We ran LAK on r2SCAN geometries on an In atom (bonded to 5 O at 2.06 to 2.25 Å) in amorphous InGaZnO4 (cooled at 270 K/ps) (defect-free, quenched sample 5) (remark: such values missed their lab check, which had only other elements; a learned potential made the glass) and found that its quadrupole coupling C_Q of ¹¹⁵In is 189 MHz.